First-principles data

LDA+SOC run on ScZrP2 (space group P4/mmm), (110) surface, 10.5 Å film finished: work function = 4.01 eV
HSEsol run on YRh2B2C (space group I4/mmm), (100) surface, 3.7 Å film finished: density of states within about 0.2 eV of the Fermi level = 0.247 states/eV per atom